Calculations on an isolated TiO2(101) slab of 6 cation layers cleaved from bulk anatase (I41/amd) (1 Zr_Ti in a bare 2×1 cell of 39 Å², dopants in the first subsurface cation layer) with LDA on r²SCAN+rVV10 geometries (remark: not checked against measurements) yield a solution energy (taking up monoclinic ZrO2 and giving off rutile TiO2) of 0.525 eV per Zr and a ΔE_vac(doped) − ΔE_vac(undoped) with ΔE_vac taken as dopant-side face minus far face of 0.08 eV.